Computed values

Within PET-OMat-S (machine-learned potential), orthorhombic Hf₂InN₃ in Immm, #71 is found to have a v_t (polycrystal) of 2.809 km/s and a Debye temperature from elastic constants of 404.4 K. Within DFT (PBE), PtPdCu2 in C2/m is found to have a v_t (polycrystal) of 2.255 km/s and a Debye temperature from elastic constants of 312.8 K. Within DFT (PBEsol), orthorhombic RbNaLi₂O₂ in Pmn2₁, #31 is found to have a v_t (polycrystal) of 2.419 km/s and a Debye temperature from elastic constants of 319.1 K. Within DFT (PBE), monoclinic Sc₂TaNbO₈ in P2, #3 is found to have a v_t (polycrystal) of 3.445 km/s and a Debye temperature from elastic constants of 503.4 K. FeCo4Pd in Cm was studied in EAM (force field), where its v_t (polycrystal) equals 2.385 km/s and its Debye temperature from elastic constants equals 350.3 K. Within PET-OMat-S (machine-learned potential), cubic Mo₃SiC₄ in P-43m, #215 is found to have a v_t (polycrystal) of 2.686 km/s and a Debye temperature from elastic constants of 392.1 K. tetragonal Y₂BiSb₃O₈Br₂ in I4mm, #107 was studied in MACE-MPA-0+D3(BJ) (machine-learned potential), where its v_t (polycrystal) equals 2.670 km/s and its Debye temperature from elastic constants equals 349.7 K. cubic Sc₄CN₃ in Pm-3m, #221 was studied in MACE-MPA-0 (machine-learned potential), where its v_t (polycrystal) equals 5.685 km/s and its Debye temperature from elastic constants equals 815.9 K. Na3AgSb4Se7S in Cm was studied in PET-OMat-S (machine-learned potential), where its v_t (polycrystal) equals 1.746 km/s and its Debye temperature from elastic constants equals 193.0 K. Within PET-OMat-S (machine-learned potential), monoclinic Cd₄Se₂STe in Pm, #6 is found to have a v_t (polycrystal) of 1.715 km/s and a Debye temperature from elastic constants of 183.8 K. monoclinic Ba₃SrSi₄N₈ in Cm, #8 was studied in PET-MAD-S 1.6 (machine-learned potential), where its v_t (polycrystal) equals 2.612 km/s and its Debye temperature from elastic constants equals 355.1 K. Within PET-MAD-S 1.6 (machine-learned potential), orthorhombic InGaSc₆N₈ in Fmm2, #42 is found to have a v_t (polycrystal) of 3.986 km/s and a Debye temperature from elastic constants of 561.0 K. Within PET-MAD-S 1.6 (machine-learned potential), cubic Y₄CaCdSe₈ in F-43m, #216 is found to have a v_t (polycrystal) of 1.780 km/s and a Debye temperature from elastic constants of 192.8 K. Sc2AlN3 in C2/c was studied in DFT (PBEsol), where its v_t (polycrystal) equals 6.152 km/s and its Debye temperature from elastic constants equals 929.0 K. monoclinic Sn₃GeS₆Se₂ in C2/m, #12 was studied in PET-OMAD-S (machine-learned potential), where its v_t (polycrystal) equals 2.373 km/s and its Debye temperature from elastic constants equals 276.4 K. Within PET-OMat-S (machine-learned potential), orthorhombic Nb₄W₂Ta₃Mo in Amm2, #38 is found to have a v_t (polycrystal) of 1.882 km/s and a Debye temperature from elastic constants of 244.0 K. Within DFT (PBEsol), tetragonal HfSnSiGeO₈ in I-4m2, #119 is found to have a v_t (polycrystal) of 3.699 km/s and a Debye temperature from elastic constants of 552.3 K. Within PET-MAD-S 1.6 (machine-learned potential), rhombohedral Pd₄Sb₄Te₃Se in R3, #146 is found to have a v_t (polycrystal) of 1.906 km/s and a Debye temperature from elastic constants of 221.8 K. cubic Cs₃RbCl₄ in Im-3m, #229 was studied in MACE-MPA-0 (machine-learned potential), where its v_t (polycrystal) equals 1.544 km/s and its Debye temperature from elastic constants equals 155.4 K. rhombohedral Mg₂TiSiO₆ in R3, #146 was studied in rigid-ion Morse (force field), where its v_t (polycrystal) equals 5.083 km/s and its Debye temperature from elastic constants equals 795.7 K. cubic AlGa₃Sb₄ in P-43m, #215 was studied in PET-OMat-S (machine-learned potential), where its v_t (polycrystal) equals 2.455 km/s and its Debye temperature from elastic constants equals 260.5 K. Within SevenNet-l3i5+D3(BJ) (machine-learned potential), monoclinic In₂SiGeO₇ in Cm, #8 is found to have a v_t (polycrystal) of 3.094 km/s and a Debye temperature from elastic constants of 442.9 K. Within PET-OMat-S (machine-learned potential), monoclinic Mn₃Fe₂Pt₃Ni₄ in Pm, #6 (remark: not the ground state) is found to have a v_t (polycrystal) of 2.938 km/s and a Debye temperature from elastic constants of 421.0 K. rhombohedral In₈SbP₃As₄ in R3m, #160 was studied in PET-OMAD-S (machine-learned potential), where its v_t (polycrystal) equals 2.214 km/s and its Debye temperature from elastic constants equals 242.6 K. CaZnCu4 in P-6m2 was studied in MACE-MPA-0 (machine-learned potential), where its v_t (polycrystal) equals 2.375 km/s and its Debye temperature from elastic constants equals 315.0 K. Within PET-MAD-S 1.6 (machine-learned potential), orthorhombic LaThW₂B₈ in Amm2, #38 is found to have a v_t (polycrystal) of 4.165 km/s and a Debye temperature from elastic constants of 607.8 K. Within PBEsol+D3(BJ), cubic Cd₄TeS₃ in P-43m, #215 is found to have a v_t (polycrystal) of 1.613 km/s and a Debye temperature from elastic constants of 182.3 K. Within SevenNet-l3i5 (machine-learned potential), triclinic La₉Pd₅Pt in P1, #1 is found to have a v_t (polycrystal) of 0.750 km/s and a Debye temperature from elastic constants of 83.47 K. Within DFT (PBEsol), monoclinic Ga₂Al₂GeO₈ in C2/m, #12 is found to have a v_t (polycrystal) of 4.312 km/s and a Debye temperature from elastic constants of 656.2 K. monoclinic Pt₃Zn₂Ni in C2/m, #12 was studied in MACE-MPA-0 (machine-learned potential), where its v_t (polycrystal) equals 2.091 km/s and its Debye temperature from elastic constants equals 288.8 K. orthorhombic Cs₄Ag₃AuO₄ in Fmm2, #42 was studied in SevenNet-l3i5 (machine-learned potential), where its v_t (polycrystal) equals 1.265 km/s and its Debye temperature from elastic constants equals 138.0 K. SnGeSi4O12 in C2 was studied in rigid-ion Morse (force field), where its v_t (polycrystal) equals 2.710 km/s and its Debye temperature from elastic constants equals 366.8 K.